(112̄0)-oriented ferroelectric TaLiO₃ surface, 5.1 Å thin film / CHGNet 0.3.0 (machine-learned potential) / E_surf 0.82 J m-2
ordered MgSn₀.₅Si₀.₂₅Ge₀.₂₅N₂ (space group P1) / DFT (PBEsol) / B0 144 GPa